Computed values

the gas-phase dissociative electron attachment e⁻ + AlMe2(SMe) → AlMe(SMe) + CH3⁻ was studied in B2GP-PLYP-D3(BJ)//ωB97X-D3(BJ) (remark: not checked against measurements), where its thermochemical threshold Eth(0 K) equals 3.45 eV.

Within PBE0-D3(BJ)//ωB97X-D3(BJ), the gas-phase dissociative electron attachment e⁻ + Al(vinyl)2 → Al(vinyl)⁻ + C2H3 (remark: not checked against measurements) is found to have a thermochemical threshold Eth(0 K) of 2.04 eV.

Within B2GP-PLYP-D3(BJ)//ωB97X-D3(BJ), the gas-phase dissociative ionization e⁻ + CH2Br → CH2⁺ + Br + 2 e⁻ (remark: not checked against measurements) is found to have a thermochemical threshold Eth(0 K) of 13.58 eV.

the gas-phase dissociative ionization e⁻ + SiI(NMe2) → Si(NMe2)⁺ + I + 2 e⁻ was studied in B2GP-PLYP-D3(BJ)//ωB97X-D3(BJ) (remark: not checked against measurements), where its thermochemical threshold Eth(0 K) equals 9.36 eV.

the gas-phase dissociative electron attachment e⁻ + AsHPh → AsPh + H⁻ was studied in PBE0-D3(BJ)//ωB97X-D3(BJ) (remark: not checked against measurements), where its thermochemical threshold Eth(0 K) equals 2.25 eV.

the dissociative (e,2e) reaction of gas-phase HfCl3(NH2) leading to neutral HfCl2(NH2) and the Cl⁺ ion was studied in PBE0-D3(BJ)//ωB97X-D3(BJ) (remark: not checked against measurements), where its thermochemical threshold Eth(0 K) equals 18.19 eV.

F⁻ formation from gaseous TiF4(OH2) by electron-induced ion-pair dissociation, leaving TiF3(OH2)⁺ was studied in PBE0-D3(BJ)//ωB97X-D3(BJ) (remark: not checked against measurements), where its thermochemical threshold Eth(0 K) equals 9.60 eV.

Within PBE0-D3(BJ)//ωB97X-D3(BJ), the gas-phase dissociative electron attachment e⁻ + SbH2(NEtMe) → SbH(NEtMe) + H⁻ (remark: not checked against measurements) is found to have a thermochemical threshold Eth(0 K) of 1.95 eV.

Within B2GP-PLYP-D3(BJ)//ωB97X-D3(BJ), the gas-phase dissociative ionization e⁻ + APTES → CH3CH2OSi(OCH2CH3)CH2CH2CH2NH2⁺ (rearranged) + OEt + 2 e⁻ (parent molecule: (3-aminopropyl)triethoxysilane) (remark: not checked against measurements; a structure keeps a stray imaginary mode) is found to have a thermochemical threshold Eth(0 K) of 8.78 eV.

the gas-phase dissociative ionization e⁻ + PhSH → C6H5S⁺ (SMILES [S]c1ccccc1) + H + 2 e⁻ (parent molecule: benzenethiol) was studied in CCSD(T)//ωB97X-D3(BJ) (remark: not checked against measurements; a ground state's spin is unsure; spin-contaminated), where its thermochemical threshold Eth(0 K) equals 11.82 eV.

Within PBE0-D3(BJ)//ωB97X-D3(BJ), F⁻ formation from gaseous RhF2(NH2) by electron-induced ion-pair dissociation, leaving RhF(NH2)⁺ (remark: not checked against measurements; a ground state's spin is unsure) is found to have a thermochemical threshold Eth(0 K) of 9.24 eV.

Within B2GP-PLYP-D3(BJ)//ωB97X-D3(BJ), the gas-phase dissociative electron attachment e⁻ + Et2S2 → CH3CH2SSCH2CH2⁻ (as loosely held pieces) + H (parent molecule: diethyl disulfide) (remark: not checked against measurements) is found to have a thermochemical threshold Eth(0 K) of 2.05 eV.

the gas-phase dissociative ionization e⁻ + Ru(CO)3(CNMe) → Ru(CO)2(CNMe) + CO⁺ + 2 e⁻ (CNMe: methyl isocyanide) was studied in ωB97M-V//ωB97X-D3(BJ) (remark: not checked against measurements), where its thermochemical threshold Eth(0 K) equals 15.86 eV.

Within r2SCAN-D4//ωB97X-D3(BJ), the gas-phase dissociative electron attachment e⁻ + AlCpH2 → AlH2 + Cp⁻ (remark: not checked against measurements) is found to have a thermochemical threshold Eth(0 K) of 1.56 eV.

the dissociative (e,2e) reaction of gas-phase GeI4 leading to neutral GeI3 and the I⁺ ion was studied in B2GP-PLYP-D3(BJ)//ωB97X-D3(BJ) (remark: not checked against measurements), where its thermochemical threshold Eth(0 K) equals 12.60 eV.

Within B2GP-PLYP-D3(BJ)//ωB97X-D3(BJ), the gas-phase electron-impact dissociative ionization SiH3(CF3) + e⁻ → CF3⁺ + SiH3 + 2e⁻ (remark: not checked against measurements) is found to have a thermochemical threshold Eth(0 K) of 12.62 eV.

gas-phase negative ion formation via e⁻ + CF3NO → CF2NO⁻ + F (parent molecule: trifluoronitrosomethane) was studied in PBE0-D3(BJ)//ωB97X-D3(BJ) (remark: not checked against measurements), where its thermochemical threshold Eth(0 K) equals 2.12 eV.

Within PBE0-D3(BJ)//ωB97X-D3(BJ), dissociative ionization of gaseous Ir(CO)(NH3) to Ir(CO)⁺ + NH3 + 2e⁻ by electron impact (remark: not checked against measurements) is found to have a thermochemical threshold Eth(0 K) of 10.36 eV.

O⁻ formation from gaseous POCl2 by electron-induced ion-pair dissociation, leaving PCl2⁺ was studied in ωB97M-V//ωB97X-D3(BJ) (remark: not checked against measurements), where its thermochemical threshold Eth(0 K) equals 11.81 eV.

Within ωB97M-V//ωB97X-D3(BJ), the P(SiH3)2⁺ (isomerized) + SiH3 + 2e⁻ channel in electron-impact ionization of gas-phase P(SiH3)3 (remark: not checked against measurements) is found to have a thermochemical threshold Eth(0 K) of 10.52 eV.

Within ωB97M-V//ωB97X-D3(BJ), the gas-phase dissociative electron attachment e⁻ + AlMe2(acac) → AlMe2⁻ + acac (acac: acetylacetonato) (remark: not checked against measurements) is found to have a thermochemical threshold Eth(0 K) of 5.06 eV.

the process PbCl(g) + e⁻ → Pb(g) + Cl⁺(g) + 2e⁻ was studied in CCSD(T)//ωB97X-D3(BJ) (remark: not checked against measurements; an atom's spin-orbit lowering may be too small), where its thermochemical threshold Eth(0 K) equals 16.13 eV.

the gas-phase dissociative ionization e⁻ + AsMe2(NCO) → AsMe2 + NCO⁺ + 2 e⁻ was studied in CCSD(T)//ωB97X-D3(BJ) (remark: not checked against measurements), where its thermochemical threshold Eth(0 K) equals 15.22 eV.

the gas-phase dissociative electron attachment e⁻ + guan → CH3CHNC(N(CH3)2)NCH(CH3)2⁻ + CH3 (parent molecule: the neutral radical of the N,N'-diisopropyl-2-dimethylamidoguanidinato ligand) was studied in B2GP-PLYP-D3(BJ)//ωB97X-D3(BJ) (remark: not checked against measurements), where its thermochemical threshold Eth(0 K) equals 0.87 eV.